Simulation summary

crystal & symmetry & theory & result \\
\hline
protactinium neptunium nitride (Pa6NpN12) & R-3 & r²SCAN shifted to the HSE06 gap & refractive index at long wavelengths 2.93; electronic permittivity 8.59; refractive index at 589 nm 3.16; birefringence at long wavelengths 0.065; birefringence at 589 nm 0.084; Abbe number 9.9 \\
CaCu5P2 & Immm & r²SCAN & formation energy -0.4 eV/atom \\
lithium scandium bromide (LiSc2Br6) & C2/c & r²SCAN+rVV10 & electron effective mass 2.60 m_e \\
Cu2GaSnTe4 & I-42m & r²SCAN+rVV10 & field gradient Vzz (Cu) -0.14 ×10²¹ V/m²; field gradient's asymmetry (Cu) 0.00; quadrupole coupling size (Cu) 0.760 MHz; highest NQR line (Cu) 0.380 MHz; field gradient Vzz (Ga) -2.13 ×10²¹ V/m²; field gradient's asymmetry (Ga) 0.00 \\